DFT results

## ordered Ge0.25Si0.75 (0 0 1) surface (space group P2/m, no. 10), 20.3 Å film, hydrogen-capped
HSE06@PBE results
ionization potential: 4.71 eV

## TlSe (space group I4/mcm), (101) surface, 10.3 Å film
PET-OMAD-S (machine-learned potential) results
remark: doubtful: the cells may differ in a second way, such as a distortion that only some of them made, so their differences needn't come from the stated change
surface energy: 0.33 J/m²

## Ta3Nb4VC5N3 (space group Cm, no. 8)
DFT-r2SCAN results
energy of formation: -0.67 eV per atom

## PbSnSSe (space group R3m)
DFT (LDA) results
shear modulus (Hill average): 36.24 GPa
Young's modulus (Hill average): 90.89 GPa
elastic constant C11: 107.6 GPa
elastic constant C12: 30.78 GPa
elastic constant C13: 46.89 GPa
elastic constant C33: 90.23 GPa

## HInO2 (1 0 0) surface (space group Pmn2_1, no. 31), 5.0 Å film
DFT-r2SCAN results
distance between the film's outermost nuclei: 3.586 Å
shortest distance between two atoms: 1.013 Å

## hcp Al (10-10) surface (space group P6_3/mmc, no. 194), 4.9 Å film
DFT-PBE results
density of states within about 0.4 eV of the Fermi level: 0.489 states/eV per atom

## GeCN2O (space group Cc)
DFT-PBEsol results
volume: 9.7 Å³ per atom

## AlAs (1 1 0) surface, 10.1 Å film
DFT-PBEsol results
remark: doubtful: it includes the strain energy of another functional's geometry
surface energy: 0.81 J/m²

## ordered Zr0.5Hf0.5O2 (space group P-4m2, no. 115), under +1% of biaxial strain in the (001) plane
DFT-PBEsol results
lattice constant a: 3.605 Å
lattice constant c: 5.134 Å

## A-type Lu2O3 (0001) surface (space group P-3m1, no. 164), 11.5 Å film
PBE+D3(BJ) results
remark: doubtful: it includes the strain energy of another functional's geometry
surface energy: 1.04 J/m²

## K4PtPd (space group R-3m, no. 166)
DFT-PBEsol results
energy of formation: 0.17 eV per atom

## Sc2S3 (space group C2/m)
DFT-PBEsol results
lattice constant a: 6.317 Å
lattice constant b: 10.93 Å
lattice constant c: 6.291 Å
density: 3.018 g/cm³
mean distance to the nearest neighbour: 2.541 Å
β of the conventional cell: 109.5 °
measured: Sc2S3 (Fddd): density 2.897 g/cm³ (pycnometry)